DFT results

Compound, Symmetry, Functional, Calculated band gap [eV]
Ru3PuC, "Pm-3m, #221", DFT (r2SCAN), 0.00
VTi4C2N3, "R3m, #160", hybrid DFT (HSE06), 0.00